## TiO2 (Fd-3m), -2.25% biaxial strain in the (110) plane
RPBE results
calculated band gap: 3.2 eV
measured: unstrained TiO2 (phase not stated): band gap = 3.3 eV